Mg2SnGeN4 (Pmn21), H at an interstitial site, growth conditions most conducive to defect formation | r²SCAN with HSE06 band edges | formation energy (EF = Eg/2): 0.58 eV